DFT results

Compound & Symmetry & Method & Log moment slope with log volume & Hydrostatic bulk modulus [GPa] & measured \\
\hline
2H-NbSe2 & P63/mmc & r2SCAN+rVV10 & 0.96 & 36.2 & bulk modulus 41 GPa \\